DFT results

Calculations on tricarbonyl(trimethylenemethane)ruthenium adsorbed on a full inhibitor layer of butyl(dimethylamino)dimethylsilane (bound by SiMe2(nBu)(NMe2) + H* → SiC6H15* + C2H7N; 0.7 per nm²) on methyl-functionalized amorphous SiO₂ (model of SiOCH) with 2.8 Si-CH₃/nm² and 1.4 OH/nm² (A = 1.45 nm² per cell) with transition-state theory on HSE06-D3(BJ)//r²SCAN+rVV10 (remark: not checked against measurements; one patch of a glass that a learned potential made; the slab may have a lower form; with estimated vibrations) yield a Arrhenius activation energy of molecular desorption (250 °C) of 0.56 eV, a log10 of the rate constant of molecular desorption in s⁻¹ (150 °C) of 10.9, a log10 of the rate constant of molecular desorption in s⁻¹ (250 °C) of 12.2 and a log10 of the rate constant of molecular desorption in s⁻¹ (350 °C) of 13.0.